Calculated properties

Ta-Ru-Rh-Al compound TaRu<sub>3</sub>RhAl<sub>3</sub> (Amm2) | GGA-PBEsol | energy of formation -0.8 eV per atom
AlPSeS<sub>2</sub> (C2/m) | rVV10 | energy of formation -0.5 eV per atom
Laves phase CsBi<sub>2</sub> | LDA | energy of formation -0.4 eV per atom
Zr-Cd-Ag compound ZrCdAg<sub>2</sub> (I-4m2) | r²SCAN+SOC | energy of formation 0.0 eV per atom
triclinic Si2Sb2Te5Se (P1) | optPBE-vdW | energy of formation -0.2 eV per atom
Al<sub>2</sub>CS (P-4m2) | GGA-PBEsol | energy of formation -0.5 eV per atom
ZrW<sub>2</sub>B<sub>2</sub> (zirconium tungsten boride) (I4/mmm) | HSE06 (remark: doubtful: it includes the strain energy of another functional's geometry) | energy of formation -0.4 eV per atom
Cu<sub>2</sub>GeS<sub>3</sub> (P31m) | HSE06 (remark: doubtful: it includes the strain energy of another functional's geometry) | energy of formation -0.3 eV per atom [expt.: Cu2GeS3 (Cc): formation enthalpy -226 kJ/mol (298 K, EMF)]
K<sub>2</sub>SnCl<sub>6</sub> (potassium tin chloride) (P-3m1) | SOGGA | energy of formation -1.5 eV per atom [expt.: K2SnCl6 (Fm-3m): formation enthalpy -1.748 eV/atom (single crystal, 298 K)]
Ti2CuB2 (Cmmm) | r²SCAN | energy of formation -0.7 eV per atom
Li<sub>2</sub>GeF<sub>6</sub> (P-31m) | RPA@r²SCAN | energy of formation -2.9 eV per atom
Y-Ir-Ni compound Y<sub>2</sub>IrNi<sub>3</sub> (R-3m) | vdW-DF-C09 | energy of formation -0.6 eV per atom